Calculated properties

## SrO (space group P6_3/mmc, No. 194), wurtzite-type initial configuration
LDA results
volumetric mass density: 4.442 g cm⁻³
mean nearest-neighbour (NN) spacing: 2.427 Å
lattice parameter a: 4.203 Å
lattice constant c: 5.064 Å
shortest interatomic distance involving Sr: 2.427 Å
lab value: SrO (Fm-3m): density = 5.02 g/cm³

## RbGaCuP2 (space group P-4m2)
LDA results
volumetric mass density: 4.066 g cm⁻³
mean nearest-neighbour (NN) spacing: 2.540 Å
lattice parameter a: 3.770 Å
lattice constant c: 8.067 Å
mean bond length between the P site and its 4 nearest neighbours: 2.374 Å

## In6AlP7 (space group R3m, No. 160)
PBE results
volumetric mass density: 4.324 g cm⁻³
mean nearest-neighbour (NN) spacing: 2.532 Å
lattice parameter a: 4.167 Å
lattice constant c: 71.48 Å
mean bond length between the In site and its 4 nearest neighbours: 2.567 Å

## TiW2NbC4 (space group Pmm2, No. 25)
PBEsol results
volumetric mass density: 10.88 g cm⁻³
mean nearest-neighbour (NN) spacing: 2.177 Å
lattice parameter a: 2.947 Å
b-axis lattice constant: 5.615 Å
lattice constant c: 5.131 Å
mean bond length between the Ti site and its 6 nearest neighbours: 2.234 Å

## Sn4CdS3Te2 (space group R3m, No. 160)
PBE results
volumetric mass density: 5.734 g cm⁻³
mean nearest-neighbour (NN) spacing: 2.919 Å
lattice parameter a: 4.250 Å
lattice constant c: 52.13 Å
mean bond length between the Cd site and its 6 nearest neighbours: 2.859 Å

## InBN2 (space group P-62m)
rev-vdW-DF2 results
volumetric mass density: 5.134 g cm⁻³
mean nearest-neighbour (NN) spacing: 1.636 Å
lattice parameter a: 5.272 Å
lattice constant c: 6.194 Å
mean bond length between the In site and its 3 nearest neighbours: 2.039 Å

## WSTe (space group R3m)
PBE+D3(BJ) results
volumetric mass density: 9.246 g cm⁻³
mean nearest-neighbour (NN) spacing: 2.523 Å
lattice parameter a: 3.326 Å
lattice constant c: 19.31 Å
mean bond length between the W site and its 6 nearest neighbours: 2.572 Å

## beta-Mg3As2 (space group P-3m1, No. 164)
PBEsol results
volumetric mass density: 3.522 g cm⁻³
mean nearest-neighbour (NN) spacing: 2.665 Å
lattice parameter a: 4.260 Å
lattice constant c: 6.683 Å
mean bond length between the As site and its 7 nearest neighbours: 2.753 Å
lab value: a = 4.264, c = 6.738 Å (La2O3 type); Mg3As2 (phase not stated): density = 3.15 g/cm³ (298 K)